Computed values

hexagonal La₂O₃, vacancy on the O sublattice adjacent to Al on the La site, charge +1, spin 1/2, on the O site with 6 La at a mean 2.73 Å, about Cs symmetry, nucleus: La with 7 O at 2.35 to 2.77 Å, 3.82 Å from the atom with the most spin, mean of 2 alike
functional: DD-PBE0 on HSE06 geometries
remark: the isotropic part lacks core polarization
isotropic hyperfine constant a_iso of ¹³⁹La: 14.5 MHz
lanthanum-139 axial hyperfine parameter b (with A∥ = a + 2b): 0.20 MHz